Relaxed structures from a DFT study of the aqueous oxidation of the Si-C bond of Si(OH)F2-CH2SiH3 (a cluster model of SiC or SiCO) by H2SO5; 3 further explicit waters, its parts already together, multistep oxidation

They can include metastable forms and fragments. Learned potentials proposed many of the starting structures.

The reactants' complex (1 C, 2 F, 14 H, 9 O, 1 S and 2 Si atoms, singlet), relaxed in B3LYP-D4 in a continuum of water:
29
pbc="F F F"
O 1.068 0.235 -1.747
Si -0.132 1.3 -1.508
F -1.447 0.49 -1.019
F -0.57 1.778 -2.978
C 0.211 2.729 -0.424
Si -1.225 3.423 0.577
O -0.273 -0.362 2.548
O 0.606 0.076 1.498
S 2.064 -0.708 1.584
O 1.763 -2.133 1.489
O 2.683 -0.329 2.83
O 2.671 -0.141 0.387
O 0.386 -2.358 -2.443
O -1.974 -1.588 0.826
O -0.097 -3.126 -0.089
H 1.72 0.076 -1.017
H 0.618 3.535 -1.059
H 1.008 2.445 0.284
H -0.78 4.636 1.307
H -1.704 2.419 1.558
H -2.352 3.79 -0.318
H 0.663 -2.799 0.48
H -2.135 -0.887 0.169
H 0.701 -1.432 -2.324
H 1.119 -2.837 -2.861
H -2.845 -1.937 1.078
H -0.956 -0.86 2.019
H 0.109 -2.84 -1.074
H -0.904 -2.596 0.225

The products' complex (1 C, 2 F, 14 H, 9 O, 1 S and 2 Si atoms, singlet), relaxed in B3LYP-D4 in a continuum of water:
29
pbc="F F F"
O -0.608 1.474 -2.497
Si 0.441 2.69 -2.689
F 0.603 3.077 -4.229
F -0.243 3.98 -2.041
C 1.032 -1.673 1.72
Si -0.077 -2.792 2.769
O 1.907 2.423 -2.094
O 0.478 -1.565 0.377
S 1.419 -0.92 -0.77
O 2.555 -1.797 -0.93
O 1.779 0.416 -0.272
O 0.512 -0.874 -1.911
O -2.117 1.32 -0.266
O -0.114 1.885 1.184
O -2.326 -1.207 -0.13
H -0.244 0.555 -2.361
H 1.107 -0.666 2.16
H 2.044 -2.105 1.664
H 0.51 -2.835 4.129
H -0.115 -4.153 2.183
H -1.451 -2.236 2.824
H 2 1.745 -1.381
H -2.267 0.296 -0.185
H -1.343 1.555 0.389
H -1.723 1.459 -1.169
H 0.613 1.382 0.756
H -0.162 1.547 2.093
H -2.815 -1.525 0.647
H -1.393 -1.457 0.031

An intermediate (1 C, 2 F, 14 H, 9 O, 1 S and 2 Si atoms, singlet), relaxed in B3LYP-D4 in a continuum of water:
29
pbc="F F F"
O -1.715 -0.662 0.598
Si -1.279 0.063 -0.916
F -1.841 1.579 -1.136
F -2.681 -0.598 -1.557
C -0.119 -0.805 -2.077
Si 0.323 -2.545 -1.528
O 0.205 0.751 -0.067
O -0.094 1.649 1.035
S 0.537 1.037 2.44
O 0.112 2.059 3.365
O -0.117 -0.264 2.603
O 1.971 0.919 2.245
O 1.989 2.143 -1.26
O 3.461 2.618 0.68
O -3.772 -2.018 1.02
H -1.136 -0.597 1.419
H 0.829 -0.262 -2.215
H -0.609 -0.882 -3.062
H 1.188 -3.203 -2.541
H 1.056 -2.515 -0.236
H -0.898 -3.372 -1.349
H 1.252 1.557 -0.845
H -2.58 -1.237 0.759
H 2.664 2.383 -0.466
H 2.459 1.6 -1.919
H 3.402 3.544 0.967
H 3 2.09 1.374
H -3.673 -2.929 0.694
H -3.934 -2.105 1.975

An intermediate (1 C, 2 F, 14 H, 9 O, 1 S and 2 Si atoms, singlet), relaxed in B3LYP-D4 in a continuum of water:
29
pbc="F F F"
O -0.267 -0.267 1.764
Si 0.83 -1.369 1.096
F 2.412 -1.003 1.214
F 0.865 -2.279 2.522
C 0.334 -2.772 -0.012
Si -1.501 -3.149 -0.028
O 0.7 -0.092 -0.34
O 1.817 -0.06 -1.234
S 2.353 1.517 -1.342
O 1.331 2.228 -2.082
O 2.483 1.986 0.04
O 3.606 1.303 -2.03
O 0.249 2.233 1.418
O -1.587 2.953 -0.322
O -1.315 0.619 -1.514
H -0.61 -0.513 2.637
H 0.646 -2.581 -1.051
H 0.838 -3.69 0.334
H -2.286 -1.996 -0.543
H -1.79 -4.318 -0.9
H -1.993 -3.457 1.34
H -0.41 0.246 -1
H 1.119 2.201 0.903
H 0.003 1.253 1.603
H -0.456 2.585 0.784
H -2.451 3.186 0.057
H -1.337 3.703 -0.889
H -2.057 0.019 -1.319
H -1.527 1.516 -1.105
